Compound & Space group & System & Method & Remark & Result \\
\hline
TiN (titanium nitride) & No. 225 & under a constant hydrostatic pressure of 4 GPa, in tension along [111], other stresses relaxed, stress and strain counted from the hydrostatic state & r²SCAN & past the first instability in r2SCAN & true tensile stress (at 32.5% tensile strain) 108.9 GPa; true tensile stress (at 35% tensile strain) 112.4 GPa; true tensile stress (at 37.5% tensile strain) 115.2 GPa; true tensile stress (at 40% tensile strain) 117.1 GPa; true tensile stress (at 42.5% tensile strain) 117.9 GPa; true tensile stress (at 45% tensile strain) 117.1 GPa \\
the gas-phase dissociative ionization e⁻ + SnMe2(CF3) → SnMe2⁺ + CF3 + 2 e⁻ & - & - & B2GP-PLYP-D3(BJ)//ωB97X-D3(BJ) & not checked against measurements & thermochemical threshold energy at 0 K 9.30 eV \\
C-doped Σ5 (310)[001] symmetric tilt grain boundary in fcc Rh & - & interstitial, 4.38 solute atoms per nm² & r²SCAN + Landauer transport & this method missed its lab check on pure metals' clean boundaries; the solute changed the boundary's structure; may not be converged & specific resistance added to the clean boundary's 0.091 fΩ m²; specific resistance 0.616 fΩ m²; mean electron reflection probability 59.3 %; Landauer conductance per area 0.9627 ×10¹⁵ S/m² \\
bare Pt(111) & - & HfCl4 adsorbed, 1.07 nm² cell & r²SCAN+rVV10 & its electronic state is in doubt & molecular adsorption energy (negative if bound) -2.01 eV \\
O-site N dopant in low-density a-InGaZnO₄ (5.24 g/cc) & - & at an O site originally bonded to Ga at 1.91 Å, Zn at 1.95 Å, In at 2.17 Å & DD-PBE0 & a learned potential made the glass; not checked against measurements, and a related check on crystals missed; one site in one model & reaction energy of filling the O vacancy (negative if favourable) (from ½N2, charge 0 when empty and -1 when filled, Fermi level at the conduction band minimum) -0.98 eV; reaction energy of filling the O vacancy (negative if favourable) (from ½N2, charge +2 when empty and -1 when filled, Fermi level at the conduction band minimum) -2.94 eV \\
bixbyite In2O3 & Ia-3 & C on O's site, charge +2 & r²SCAN & such values missed their lab check & initial-state O 1s binding-energy shift from the perfect crystal (one atom 1.7 Å from the defect's centre) 2.99 eV; initial-state O 1s binding-energy shift from the perfect crystal (one atom 2.4 Å from the defect's centre) 2.87 eV; initial-state O 1s binding-energy shift from the perfect crystal (one atom 2.6 Å from the defect's centre) 1.07 eV; initial-state O 1s binding-energy shift from the perfect crystal (one atom 2.8 Å from the defect's centre) 1.11 eV; initial-state O 1s binding-energy shift from the perfect crystal (one atom 3.0 Å from the defect's centre) 0.59 eV; initial-state O 1s binding-energy shift from the perfect crystal (one atom 3.1 Å from the defect's centre) 0.57 eV \\
4H-SiC & P63mc & C on Si's site next to Si on C's site, 4H polytype, charge 0, Cs symmetry, local vibrational mode: the 4th highest of 4, mainly a stretch of C-C, in a phonon gap & r²SCAN & its lab check passed, but had no case like this & harmonic wavenumber 698 cm-1; harmonic wavenumber (¹³C in place of ¹²C at the defect's C) 696 cm-1; harmonic wavenumber (¹³C in place of ¹²C at a C 1.67 Å from the defect's C) 682 cm-1 \\
aqueous cleavage of the Si-O bond of Si(CH3)3-OSiH3 (a cluster model of a low-k organosilicate) by NH2OH (by its O) & - & 3 further explicit waters, etchant at 1 mol/L, associative path & ωB97M-V/SMD//B3LYP-D4 & this method missed its lab check & electronic energy of the reactant complex relative to the separated reactants -30.0 kJ/mol; electronic energy of the first transition state relative to the separated reactants (Si-O forms) 39.3 kJ/mol; electronic energy of the intermediate relative to the separated reactants (adduct) 23.9 kJ/mol; electronic energy of the second transition state relative to the separated reactants (Si-O breaks) 57.7 kJ/mol; electronic energy of the product complex relative to the separated reactants -4.3 kJ/mol \\